DFT results

| formula | case | theory | remark | energy relative to the polar Pca21 film [meV per formula unit] |
|---|---|---|---|---|
| m-HfO2 (space group P21/c) with uncompensated oxygen vacancies at 3.12% of oxygen sites | coherent with the polar phase's (001) plane at 0% biaxial strain, in its own energetically preferred orientation, Hf32O62 simulation cell | DFT (LDA) | not checked against measurements | -37.1 |
| Sc-doped m-ZrO2 (P21/c), 6.25 cat% Sc, with 1.56% compensating O vacancies | in-plane cell vectors of the polar phase's (001) plane scaled by -2% biaxial strain, own orientation of lowest energy, one special quasi-random Zr30Sc2O63 cell | DFT (r2SCAN) | not checked against measurements | -38.9 |
| antipolar o-Hf0.5Zr0.5O2 (Pbca) with Ti substituted at 6.25% of the cation sites | in-plane cell vectors of the polar phase's (111) plane scaled by 0% biaxial strain, own orientation of lowest energy, one special quasi-random Hf15Zr15Ti2O64 cell | DFT (r2SCAN) | not checked against measurements | -7.2 |
| vacancy-compensated Ga-doped Hf0.5Zr0.5O2 in the antipolar Pbca structure, 6.25% Ga on cation sites, 1.56% V_O on O sites | in-plane cell vectors of the polar phase's (001) plane scaled by +2% biaxial strain, own orientation of lowest energy, one special quasi-random Hf15Zr15Ga2O63 cell | DFT (PBEsol) | not checked against measurements | -5.9 |
| orthorhombic Pca2₁ HfO2 | in-plane lattice fixed to the polar phase's (011) plane at +1% biaxial strain, most stable orientation of this phase | r2SCAN+rVV10 | not checked against measurements | 0.0 |
| antipolar orthorhombic (Pbca) HfO2 with Ca on 3.12% of the cation sites and compensating vacancies on 1.56% of the O sites | clamped to the polar phase's (001) plane at +2% biaxial strain, in its own lowest orientation, one quasi-random Hf31CaO63 cell | HSE06 on r2SCAN+rVV10 geometries | not checked against measurements | -18.6 |
| t-Hf0.5Zr0.5O2:Ca (P42/nmc) with 3.12% Ca on the cation sublattice and 1.56% charge-compensating V_O on the O sublattice | in-plane cell vectors of the polar phase's (001) plane scaled by -2% biaxial strain, own orientation of lowest energy, one special quasi-random Zr16Hf15CaO63 cell | DFT (PBEsol) | the same calculation in r2SCAN+rVV10 missed its lab check | 26.8 |
| antipolar orthorhombic (Pbca) ZrO2 with Ti on 6.25% of the cation sites | clamped to the polar phase's (001) plane at +3% biaxial strain, in its own lowest orientation, one quasi-random Zr30Ti2O64 cell | r2SCAN+rVV10 | not checked against measurements | -3.7 |
| polar orthorhombic (Pca21) Hf0.5Zr0.5O2 | clamped to the polar phase's (001) plane at -3% biaxial strain, in its own lowest orientation, one quasi-random Hf16Zr16O64 cell | DFT (r2SCAN) | not checked against measurements | -63.6 |
| tetragonal HfO2:Ce (P42/nmc, Ce at 6.25% of cations) | in-plane cell vectors of the polar phase's (111) plane scaled by +3% biaxial strain, own orientation of lowest energy, one special quasi-random Hf30Ce2O64 cell | DFT (LDA) | the same calculation in r2SCAN+rVV10 missed its lab check; the tetragonal cell is distorted, and is tetragonal only on average | -2.1 |
| Mg-doped Pbcn HfO2 (3.12 cat.% Mg) with compensating O vacancies on 1.56% of O sites | in-plane cell vectors of the polar phase's (001) plane scaled by -1% biaxial strain, own orientation of lowest energy, one special quasi-random Hf31MgO63 cell | r2SCAN+rVV10 | not checked against measurements | 70.7 |
| polar orthorhombic (Pca21) Hf0.5Zr0.5O2 with Si on 6.25% of the cation sites | clamped to the polar phase's (111) plane at -1% biaxial strain, in its own lowest orientation, one quasi-random Hf15Zr15Si2O64 cell | r2SCAN+rVV10 | not checked against measurements | 0.0 |
| antipolar o-ZrO2 (Pbca) with Ce substituted at 6.25% of the cation sites | in-plane cell vectors of the polar phase's (111) plane scaled by -3% biaxial strain, own orientation of lowest energy, one special quasi-random Zr30Ce2O64 cell | DFT (LDA) | not checked against measurements | -10.6 |
| antipolar orthorhombic (Pbca) ZrO2 with Mg on 3.12% of the cation sites and compensating vacancies on 1.56% of the O sites | clamped to the polar phase's (001) plane at 0% biaxial strain, in its own lowest orientation, one quasi-random Zr31MgO63 cell | r2SCAN+rVV10 | not checked against measurements | -9.3 |
| polar Pca2₁ Hf0.5Zr0.5O2 containing Mg on 3.12% of cation sites together with compensating O-site vacancies on 1.56% of O sites | in-plane cell vectors of the polar phase's (001) plane scaled by -1% biaxial strain, own orientation of lowest energy, one special quasi-random Zr16Hf15MgO63 cell | r2SCAN+rVV10 | not checked against measurements | 0.0 |
| monoclinic Hf0.5Zr0.5O2, space group P21/c, with Ce substituted on 6.25% of the cation sublattice | in-plane cell vectors of the polar phase's (111) plane scaled by -1% biaxial strain, own orientation of lowest energy, one special quasi-random Hf15Zr15Ce2O64 cell | DFT (r2SCAN) | not checked against measurements; the monoclinic phase is strongly distorted | 14.1 |
| polar Pca2₁ Hf0.5Zr0.5O2 containing Y on 6.25% of cation sites together with compensating O-site vacancies on 1.56% of O sites | in-plane cell vectors of the polar phase's (001) plane scaled by +3% biaxial strain, own orientation of lowest energy, one special quasi-random Hf15Zr15Y2O63 cell | DFT (PBEsol) | not checked against measurements | -23.2 |
| tetragonal (P42/nmc) HfO2 with Ba on 3.12% of the cation sites and compensating vacancies on 1.56% of the O sites | clamped to the polar phase's (111) plane at -1% biaxial strain, in its own lowest orientation, one quasi-random Hf31BaO63 cell | HSE06 on r2SCAN+rVV10 geometries | the same calculation in r2SCAN+rVV10 missed its lab check; the tetragonal cell is distorted, and is tetragonal only on average | 43.9 |
| antipolar orthorhombic (Pbca) ZrO2 with Y on 6.25% of the cation sites and Ta on 6.25% of the cation sites | clamped to the polar phase's (001) plane at +2% biaxial strain, in its own lowest orientation, one quasi-random Zr28Y2Ta2O64 cell | DFT (PBEsol) | not checked against measurements | -16.0 |
| tetragonal HfO2:Si (P42/nmc, Si at 6.25% of cations) | in-plane cell vectors of the polar phase's (111) plane scaled by +1% biaxial strain, own orientation of lowest energy, one special quasi-random Hf30Si2O64 cell | HSE06 on r2SCAN+rVV10 geometries | the same calculation in r2SCAN+rVV10 missed its lab check; the tetragonal cell is distorted, and is tetragonal only on average | -16.6 |
| polar Pca2₁ ZrO2 containing Ba on 3.12% of cation sites together with compensating O-site vacancies on 1.56% of O sites | in-plane cell vectors of the polar phase's (001) plane scaled by +2% biaxial strain, own orientation of lowest energy, one special quasi-random Zr31BaO63 cell | DFT (PBEsol) | not checked against measurements | -14.1 |
| monoclinic (P21/c) ZrO2 | clamped to the polar phase's (001) plane at -3% biaxial strain, in its own lowest orientation | HSE06 on r2SCAN+rVV10 geometries | not checked against measurements | -49.7 |
| tetragonal (P42/nmc) Hf0.5Zr0.5O2 with Al on 6.25% of the cation sites and compensating vacancies on 1.56% of the O sites | clamped to the polar phase's (001) plane at -3% biaxial strain, in its own lowest orientation, one quasi-random Hf15Zr15Al2O63 cell | DFT (PBEsol) | the same calculation in r2SCAN+rVV10 missed its lab check; the tetragonal cell is distorted, and is tetragonal only on average | -19.9 |
| polar orthorhombic (Pca21) Hf0.5Zr0.5O2 with Sc on 6.25% of the cation sites and compensating vacancies on 1.56% of the O sites | clamped to the polar phase's (001) plane at +2% biaxial strain, in its own lowest orientation, one quasi-random Hf15Zr15Sc2O63 cell | DFT (r2SCAN) | not checked against measurements | -14.5 |